{"formula": "orthorhombic Cs₂AgTaS₄", "sg": "Fddd, #70", "xc": "PBEsol", "calculated band gap [eV]": 2.55}
{"formula": "NaLiTa2O6", "sg": "Fm-3m", "case": "at 2.5 GPa", "xc": "PBEsol", "calculated band gap [eV]": 2.29}
{"formula": "Al2AsP", "sg": "P3m1", "xc": "GW (G0W0 from PBE)", "calculated band gap [eV]": 2.36}
{"formula": "BaPbZr2O6", "sg": "Pmm2", "case": "+1% biaxial strain in the (001) plane", "xc": "LAK", "calculated band gap [eV]": 3.88}